MgCa₃OF₆ (space group No. 31)
functional: BLYP
remark: doubtful: it includes the strain energy of another functional's geometry
alloy formation enthalpy from the P42/nmc parent compounds Mg₄OF₆ and Ca₄OF₆: 20.09 meV atom⁻¹